{"compound": "Au3HgTa4Zr4", "space_group": "I4mm, No. 107", "method": "r²SCAN+D3(BJ)-ATM", "mean atomic volume [A^3/atom]": 19.3}